{"compound": "platinum dialuminide", "space_group": "I4/mmm", "system": "-3% biaxial strain in the (001) plane, other dimensions held", "method": "PET-OMat-S (machine-learned potential)", "strain energy per atom [meV atom⁻¹]": 29.35, "mean in-plane normal stress in the tension-positive convention [GPa]": -11.03}
{"compound": "NiPt", "space_group": "P6̄m2", "system": "+3.6% uniaxial strain along [0001]", "method": "r²SCAN", "remark": "doubtful", "strain energy per atom [meV atom⁻¹]": 14.65}
{"compound": "ordered Mg₀.₃₇₅Zn₀.₆₂₅S", "space_group": "Pm", "system": "-1% biaxial strain in the (100) plane", "method": "PET-OMAD-S (machine-learned potential)", "strain energy per atom [meV atom⁻¹]": 1.393, "mean in-plane normal stress in the tension-positive convention [GPa]": -1.091}
{"compound": "Ga2Al2PSb3", "space_group": "Pm", "system": "+1.5% biaxial strain in the (001) plane", "method": "PBEsol", "strain energy per atom [meV atom⁻¹]": 4.220, "mean in-plane normal stress in the tension-positive convention [GPa]": 1.680}
{"compound": "ordered LiCl₀.₈Br₀.₂", "space_group": "Immm", "system": "+2.4% biaxial strain in the (010) plane, other dimensions held", "method": "PBEsol", "strain energy per atom [meV atom⁻¹]": 3.979, "mean in-plane normal stress in the tension-positive convention [GPa]": 1.653}
{"compound": "CdSeTeZn", "space_group": "R3m", "system": "+1.2% biaxial strain in the (10-10) plane", "method": "r²SCAN", "strain energy per atom [meV atom⁻¹]": 2.070, "mean in-plane normal stress in the tension-positive convention [GPa]": 0.957}
{"compound": "BiNi₂SbY₂", "space_group": "R3m", "system": "+3% biaxial strain in the (0001) plane, other dimensions held", "method": "PET-OMat-S (machine-learned potential)", "strain energy per atom [meV atom⁻¹]": 23.01, "mean in-plane normal stress in the tension-positive convention [GPa]": 5.207}
{"compound": "ordered Zr₀.₂₅Ti₀.₇₅O₂", "space_group": "C222", "system": "-1.5% uniaxial strain along [001]", "method": "PET-OMat-S (machine-learned potential)", "strain energy per atom [meV atom⁻¹]": 1.264, "axial stress under uniaxial loading (tensile positive) [GPa]": -2.120}
{"compound": "NaBaZrBiO6", "space_group": "F-43m", "system": "+2.4% biaxial strain in the (001) plane", "method": "PET-MAD-S 1.6+D3(BJ) (machine-learned potential)", "strain energy per atom [meV atom⁻¹]": 16.52, "mean in-plane normal stress in the tension-positive convention [GPa]": 7.315}
{"compound": "BiSbSe₃", "space_group": "Pnma", "system": "-1% uniaxial strain along [010]", "method": "LDA", "strain energy per atom [meV atom⁻¹]": 0.576, "axial stress under uniaxial loading (tensile positive) [GPa]": -0.704}
{"compound": "C₂CoNiO₆", "space_group": "R3̄", "system": "-1.6% biaxial strain in the (10-10) plane", "method": "PET-OMat-S (machine-learned potential)", "strain energy per atom [meV atom⁻¹]": 3.645, "mean in-plane normal stress in the tension-positive convention [GPa]": -3.858}
{"compound": "TiNbRu2", "space_group": "P4/mmm", "system": "-2.25% uniaxial strain along [110], other dimensions held", "method": "PET-OMat-S (machine-learned potential)", "strain energy per atom [meV atom⁻¹]": 7.942, "axial stress under uniaxial loading (tensile positive) [GPa]": -7.557}